r2SCAN+rVV10 gives SrGe2Br6 (P212121) a volume of 34.2 Å³/atom.
r2SCAN predicts that RhAuBi2 (#164) has a volume of 23.4 Å³/atom.